tetragonal Ba5In (space group P4/mmm), ε_biax = +2.4% in the (100) plane / DFT-r2SCAN / lowest zone-center optical phonon frequency (negative if imaginary) 18.57 1/cm
orthorhombic Y2S2Se (space group Immm), [010]–[100] shear strain: +4.5% / PET-OMAD-S (machine-learned potential) / lowest zone-center optical phonon frequency (negative if imaginary) 58.27 1/cm
trigonal Sn4Zn2S3Se3 (space group P3m1), keeping the Hg4Zn2S3Se3 lattice / DFT-r2SCAN / lowest zone-center optical phonon frequency (negative if imaginary) -63.82 1/cm
tetragonal MoIr (space group P4/mmm) / DFT-PBEsol / lowest zone-center optical phonon frequency (negative if imaginary) 142.1 1/cm / phonon-limited in-plane resistivity ρ_ab at 300 K 6.730 μΩ-cm / e-ph resistivity at 300 K (I ∥ c) 7.113 μΩ-cm / e-ph coupling constant 0.353 / electron MFP at 300 K 12.52 nm
cubic TiCo2Sn (space group Fm-3m), keeping the HfCo2Sn lattice / DFT-r2SCAN / lowest zone-center optical phonon frequency (negative if imaginary) 180.1 1/cm
monoclinic SnCl2 (space group C2/m), under biaxial strain of +2.4% in the (100) plane, other dimensions fixed / r2SCAN+rVV10 / lowest zone-center optical phonon frequency (negative if imaginary) -69.59 1/cm
cubic Fr2CsCuF6 (space group Fm-3m) / DFT-PBEsol / lowest zone-center optical phonon frequency (negative if imaginary) 13.64 1/cm
cristobalite-type BAsO4, ε_biax = -1.2% in the (110) plane / DFT-r2SCAN / lowest zone-center optical phonon frequency (negative if imaginary) 215.3 1/cm / average lattice thermal conductivity at 300 K 41.31 W m-1 K-1 / 300 K lattice thermal conductivity (LTC) transverse to the c axis 42.86 W m-1 K-1 / lattice thermal conductivity κ_L along c at 300 K 38.20 W m-1 K-1 / average κ_L at 300 K (isotopically pure) 41.42 W m-1 K-1
orthorhombic SrAu2GaSn (space group Imm2) / PET-OMat-S (machine-learned potential) / lowest zone-center optical phonon frequency (negative if imaginary) 33.38 1/cm
rhombohedral CsBrI2 (space group R-3m) / DFT-r2SCAN / lowest zone-center optical phonon frequency (negative if imaginary) 42.07 1/cm / ⟨ε_∞⟩ 4.135 / n_avg (long-wavelength limit, mean over directions) 2.034
tetragonal Pb2CrO4 (space group I4/mmm) / SevenNet-l3i5 (machine-learned potential) / lowest zone-center optical phonon frequency (negative if imaginary) -102.3 1/cm
monoclinic ordered Sr0.5Ca0.5O2 (space group C2), ε_biax = -3% in the (001) plane / DFT-r2SCAN / lowest zone-center optical phonon frequency (negative if imaginary) 131.6 1/cm / average lattice thermal conductivity at 300 K 5.318 W m-1 K-1 / average κ_L at 300 K (isotopically pure) 5.334 W m-1 K-1
CuAsS (space group P-3m1), -2.4% biaxial strain in the (10-10) plane, other dimensions held / MACE-MPA-0 (machine-learned potential) / lowest zone-center optical phonon frequency (negative if imaginary) 40.20 1/cm
rhombohedral Ru2CO (space group R3m) / PET-OMAD-S (machine-learned potential) / lowest zone-center optical phonon frequency (negative if imaginary) 145.0 1/cm
orthorhombic VMoS4 (space group Amm2), keeping the WMoS4 lattice / r2SCAN+D3(BJ) / lowest zone-center optical phonon frequency (negative if imaginary) 170.0 1/cm
cubic BaSiF6 (space group Fm-3m) / PBEsol+D3 / lowest zone-center optical phonon frequency (negative if imaginary) -57.49 1/cm